## Σ9 (114)[1-10] symmetric tilt grain boundary in bcc Mo
r2SCAN meta-GGA results
shortest Mo-Mo distance: 2.55 Å

## MoP (20-23) twin boundary (WC type)
r2SCAN meta-GGA results
shortest Mo-Mo distance: 2.84 Å
shortest Mo-P distance: 2.38 Å
shortest P-P distance: 2.29 Å

## the (311) twin boundary in C11b MoSi2
r2SCAN meta-GGA results
shortest Mo-Mo distance: 2.83 Å
shortest Mo-Si distance: 2.36 Å
shortest Si-Si distance: 2.36 Å